Simulation summary

formula	case	functional	remark	initial-state ΔBE(O 1s) vs. the O mean in the defect-free film [eV]	initial-state oxygen 1s core-electron binding energy minus that of the same atom without the defect [eV]
amorphous In-Zn oxide (In:Zn = 5:1)	O atom (bonded to 4 In; 3.87 Å from the defect) at interstitial H (charge -1; as a hydroxyl; nearest metals Zn at 2.5 Å, Zn at 2.6 Å, In at 2.7 Å, In at 2.7 Å and In at 2.8 Å)	r2SCAN	not checked against measurements; a learned potential made the glass; it may ionize in a larger cell; metals trap two of the electrons, and in HSE06 such forms are almost never as stable as charge +1; without the cell's charged background, about 0.2 eV higher per unit of positive charge; with the core hole its sign may differ	0.10	0.00
amorphous Ga-Zn mixed oxide with a molar Ga-to-Zn ratio of 1:1	O atom (bonded to 2 Ga and 1 Zn; to 2 Ga and 2 Zn without the defect; 3.43 Å from the defect) at an O vacancy (charge +2; the missing O was bonded to 2 Ga and 1 Zn; nearest metals Zn at 2.1 Å, Ga at 2.1 Å, Ga at 2.5 Å, Ga at 3.1 Å and Ga at 3.7 Å)	r2SCAN	not checked against measurements; a learned potential made the glass; includes a lasting rearrangement of the glass; without the cell's charged background, about 0.2 eV higher per unit of positive charge; with the core hole its sign may differ	0.10	-0.69
amorphous In-Ga oxide (In:Ga = 1:2)	O atom (bonded to 1 In and 2 Ga; 3.98 Å from the defect) at an O vacancy with two H 3.5 and 4.1 Å away (charge 0; as two H on metals; the missing O was bonded to 1 In and 2 Ga; the metals nearest to the vacant site are Ga at 2.0 Å, In at 2.0 Å, Ga at 2.3 Å, In at 3.0 Å and In at 3.5 Å)	r2SCAN	not checked against measurements; a learned potential made the glass; with the core hole its sign may differ	0.09	-0.08
amorphous-phase Ga2O3	O atom (bonded to 3 Ga; 3.27 Å from the defect) at interstitial H (charge +1; as a hydroxyl; nearest metals Ga at 2.5 Å, Ga at 2.5 Å, Ga at 2.8 Å, Ga at 2.9 Å and Ga at 3.2 Å)	r2SCAN	not checked against measurements; a learned potential made the glass; includes a lasting rearrangement of the glass; without the cell's charged background, about 0.2 eV higher per unit of positive charge; with the core hole its sign may differ	0.20	0.04